crystal & space group & theory & result \\
\hline
chalcopyrite BeSiAs2 & I-42d & DFT (LDA) & formation energy -0.21 eV per atom \\
Heusler TiRu$_2$Sn & Fm-3m & DFT-HSE06 & computed smallest direct gap 0.751 eV \\